Calculated properties

DFT-r2SCAN run on TaMnIrPt (space group Pmmm) finished: saturation magnetisation μ_0M_s = 0.56 T, spin polarization ratio at the Fermi level = -78 %
DFT-r2SCAN run on Cs2PaUO6 (space group Fm-3m) finished: saturation magnetisation μ_0M_s = 0.068 T
DFT-r2SCAN run on Fe5Co6Ir (space group Cmmm) finished: saturation magnetisation μ_0M_s = 2.23 T, spin polarization ratio at the Fermi level = -55 %
r²SCAN+U+rVV10 run on RbLiCrCl6 (space group C2) finished: saturation magnetisation μ_0M_s = 0.096 T
DFT-r2SCAN run on Rb2NpF8 (space group I4/mmm) finished: saturation magnetisation μ_0M_s = 0.048 T
r²SCAN+rVV10 run on C5H18CeClO10 (space group P-1) finished: saturation magnetisation μ_0M_s = 0.037 T
DFT-r2SCAN run on RhPd4 (space group R-3m) finished: saturation magnetisation μ_0M_s = 0.47 T, spin polarization ratio at the Fermi level = -42 %
DFT-r2SCAN run on Y2CrZnAs2O2 (space group P-4m2) finished: saturation magnetisation μ_0M_s = 0.34 T, spin polarization ratio at the Fermi level = 100 %